Computed values

## Hg₃Zn₃SeTe₅ (Pm), point defect Cd_Hg (site 2 of 3), 1 in 6
r2SCAN meta-GGA results
lattice constant a: 6.274 Å
lattice constant b: 4.428 Å
lattice constant c: 13.28 Å
mean distance from the doped site to its 4 nearest neighbours: 2.805 Å
change in volume per atom: -0.042 %

## TaGe2 (P3212), Bi substituting for Ge, 1 in 18
r2SCAN meta-GGA results
lattice constant a: 5.022 Å
lattice constant c: 6.792 Å
mean distance from the doped site to its 10 nearest neighbours: 2.904 Å
change in volume per atom: 2.786 %